Calculated properties

| crystal | space group | method | remark | formation energy per atom [eV atom⁻¹] |
|---|---|---|---|---|
| InGaSSe | P6_3mc, hexagonal | rVV10 | doubtful: it includes the strain energy of another functional's geometry | -0.53 |